{"formula": "cubic YMg3", "sg": "Pm-3m", "xc": "HSE06", "density of electronic states g(E) within roughly 0.2 eV on either side of the Fermi level [states/eV per atom]": 0.579, "avg. Fermi velocity vF [10⁵ m/s]": 7.013}
{"formula": "monoclinic ordered Cd0.25Hg0.75O", "sg": "Pm", "case": "(010) biaxial strain, ε = -1%", "xc": "HSE06+D3(BJ)", "mean atomic volume [Å³ per atom]": 15.1}
{"formula": "AlIn5P6", "sg": "P-31m", "xc": "r2SCAN", "theoretical density [g/cm³]": 5.373, "average nearest-neighbor distance [Å]": 2.675, "lattice parameter a [Å]": 6.595, "lattice parameter c [Å]": 6.457, "mean interatomic distance between aluminum and its 6 nearest neighbouring atoms [Å]": 2.621, "mean interatomic distance between indium and its 6 nearest neighbouring atoms [Å]": 2.750}
{"formula": "cubic TlAlSc2", "sg": "Fm-3m", "xc": "PBEsol", "formation energy [eV atom⁻¹]": -0.36}
{"formula": "CdBe3S4", "sg": "R3m", "case": "at 0.5 GPa", "xc": "PBEsol", "mean atomic volume [Å³ per atom]": 16.3}
{"formula": "monoclinic PbO2", "sg": "C2/m", "case": "uniaxially strained by +3% along [010], zero transverse strain", "xc": "PBEsol", "min. optical phonon freq. at Γ (imag. as negative) [1/cm]": 71.46}
{"formula": "MnP-type ZrTe", "xc": "r2SCAN", "formation energy [eV atom⁻¹]": -1.02}
{"formula": "tetragonal Ni2MoMgC", "sg": "P4/mmm", "xc": "r2SCAN", "formation energy [eV atom⁻¹]": 0.05}